Calculated properties

Within r²SCAN, Gd1 La1 Pt1 (space group Pnma) is found to have an energy of formation of -0.91 eV per atom.

SrIr2As2 (space group I4/mmm) was studied in r²SCAN, where its energy of formation equals -0.70 eV per atom.

Cu1 Hf4 N3 (space group R-3m) was studied in r²SCAN, where its energy of formation equals -1.42 eV per atom.

Within r2SCAN+rVV10, delafossite AgScO2 (space group R-3m) is found to have an energy of formation of -2.53 eV per atom.

Within GGA-PBEsol, Ra2BaUO6 (space group P21/c) is found to have an energy of formation of -3.02 eV per atom.

Cl6 Cr1 Na3 (space group P-31c) was studied in r2SCAN+U, where its energy of formation equals -1.82 eV per atom. Experiment gives it a formation enthalpy of -415.7 kcal/mol, or -1.803 eV/atom.

Within r2SCAN+U, Cr2 Mn3 O6 (space group C2/m) is found to have an energy of formation of -2.12 eV per atom.

Within r²SCAN, Ce1 Ni4 Tl1 (space group F-43m) is found to have an energy of formation of -0.23 eV per atom.

Co5 Pt2 V1 (space group Pmmn) was studied in r²SCAN, where its energy of formation equals -0.20 eV per atom.

Be1 Ca1 F6 Li2 (space group F222) was studied in r2SCAN0, where its energy of formation equals -3.56 eV per atom.

Mn5Fe2S8 (space group C2) was studied in r2SCAN+rVV10, where its energy of formation equals -0.89 eV per atom.

Within GGA-PBE, WC-type vanadium(III) nitride is found to have an energy of formation of -1.16 eV per atom. Measurements on VN (cubic, Fm-3m) find a formation enthalpy of -217.1 kJ/mol (298 K).

Within r²SCAN, Ce1 H1 N1 (space group R-3m) is found to have an energy of formation of -1.19 eV per atom.

Within r²SCAN, Bi1 F5 Tl2 (space group P2_1/m) is found to have an energy of formation of -2.25 eV per atom.

Within GGA-PBE, B1 Be1 Ir2 Y1 (space group F222) is found to have an energy of formation of -0.69 eV per atom.

Ba1 O4 Tb2 (space group Pnma) was studied in r2SCAN+rVV10, where its energy of formation equals -3.65 eV per atom.